Computed values

hcp Ru(0001) / AlNi-terminated Cmmm Ni5Al3(001) junction, written bottom/top, 15:4 surface unit cells matched, mismatch strain up to 2.7%, each crystal twisted by 14° from the previous one (close-packed rows) | r2SCAN (remark: an idealized interface) | net Bader charge per area of the lower Ru: -4.8 e/nm² | net Bader charge per area of the upper Ni5Al3: 4.8 e/nm²